We ran GW (G₀W₀@r2SCAN) on orthorhombic CaZrO3 and found that its theoretical band gap is 5.87 eV.

We ran HSE06 on Y2NiZnC in P4/mmm and found that its theoretical band gap is 0.00 eV.

We ran r2SCAN on ZnGaAlO4 in I-4 and found that its theoretical band gap is 3.31 eV.

We ran HSE06 on ordered Cd0.5Zn0.5Se0.75Te0.25 in Pm (+4.5% shear strain between [001] and [010]) and found that its theoretical band gap is 1.60 eV.

We ran HSE06 on AlP in P42/mnm and found that its theoretical band gap is 2.51 eV. In experiments on AlP (zincblende, F-43m), the band gap is 2.45 eV (298 K, indirect).

When ScZrZn2 in Fm-3m is calculated with HSE06, the theoretical band gap is 0.00 eV.

When Pb4SeS2Te in Pmmm is calculated with HSE06, the theoretical band gap is 0.54 eV.

We ran vdW-DF-cx on SnSb2O6 in C2/c and found that its theoretical band gap is 0.00 eV.

When K3Au3H4F2 in Cm is calculated with TASK, the theoretical band gap is 4.57 eV.

We ran OFR2 on AlGeS2 in R-3m (on the lattice of AlSnS2) and found that its theoretical band gap is 0.00 eV.

We ran r2SCANh on ordered In2Se2.5S0.5 in Cm and found that its theoretical band gap is 1.38 eV.

We ran HSEsol on rock-salt ZrN in Fm-3m (-1.5% biaxial strain in the (111) plane) and found that its theoretical band gap is 0.00 eV. Experiment gives unstrained ZrN (NaCl type, Fm-3m) a band gap of 0 eV (a metal, no gap).